Simulation summary

Q: What does rev-vdW-DF2 give for AlClI_ad → AlI_ad + Cl_ad on Al-terminated γ-TiAl (110) (remark: this method puts whole depositions too far uphill)?
A: The reaction energy (each species adsorbed separately) is 0.26 eV.